At the DFT-r2SCAN level, Ag<sub>Hf</sub> in monoclinic HfO<sub>2</sub> (No. 14) (N↑ − N↓ equivalent to 1 μB at q = -2 and 0 μB at q = -3) (remark: the host also self-traps holes; from an extrapolated curve; such barriers missed their lab check, and real ones can be far lower) shows a classical capture barrier from the configuration-coordinate curves (hole capture at charge -3) of 1.00 eV.
According to ωB97M-V without VV10//ωB97X-D3(BJ), gaseous SiI (name: iodosilylidyne radical) (remark: not checked against measurements) has a mean static electronic polarizability of 10.6 Å³.
At the ωB97M-V//ωB97X-D3(BJ) level, gaseous CH3CCl3 (name: 1,1,1-trichloroethane) (remark: not checked against measurements) shows an adiabatic ionization energy (the cation is in loosely held pieces) of 10.56 eV and an adiabatic electron affinity (the anion is in loosely held pieces) of 0.84 eV.
According to rev-vdW-DF2, cyclo[CH(SiI)CHCHCHCH]* → C5H5* + SiI* on the Si-terminated (011) surface of MnP-type RhSi (b < a < c) (remark: further bonds break past the saddle) has a Si-C distance in the transition state (breaking bond) of 2.33 Å, a magnitude of the transition state's imaginary frequency (rigid slab) of 107 cm-1, a net Bader charge on the adsorbate in the transition state of -0.61 e and a zero-point correction to the forward barrier of -0.05 eV.
At the DFT-HSE06 level, I on Ge's site in GeSi3 (P-4m2) (an ordered alloy) (remark: a charge may not be stable; this method missed its lab check) shows a transition level above valence band (+2/+1) of 0.28 eV and a transition level below conduction band (+2/+1) of 0.64 eV.
At the DFT-r2SCAN level, fluorine substituting for oxygen in amorphous indium gallium zinc oxide (In:Ga:Zn = 5:1:3) (on a fourfold-coordinated O site with Zn (1.90, 2.10 Å) and In (2.11, 2.15 Å) neighbors in the defect-free host) (remark: a learned potential made the glass; not checked against measurements; one site in one model; in a larger cell the conduction band may take its electrons) shows a transition level below conduction band (+1/-1) of -1.59 eV.
At the HSE06 ΔSCF on r2SCAN geometries level, the (Mg<sub>Zn</sub>–Al<sub>Zn</sub>) defect complex in wurtzite ZnO (charge +1, atom: Al with 4 O at 1.79 Å, part of the defect) (remark: such values missed their lab check, which had only other elements) shows a core-level Al 2p binding-energy shift (relative to Al on Zn's site at charge +1) of 0.01 eV.
According to r2SCAN+rVV10, tricarbonyl(trimethylenemethane)ruthenium adsorbed on a full inhibitor layer of aniline (bound by aniline → aniline*; 1.8 per nm²), less one molecule per cell, on bare platinum(111) (surface cell area 1.67 nm²) (remark: not checked against measurements) has a molecular adsorption energy (negative if bound) of -3.96 eV.